{"formula": "SiPh(OMe)3 adsorbed on β-Si3N4(0001) with 6.0 F and 6.0 NH per nm²", "case": "coverage 0.67 per nm², intact", "xc": "ωB97M-V//r2SCAN+rVV10", "remark": "not checked against measurements", "adsorption energy (negative if bound) [eV]": -0.85}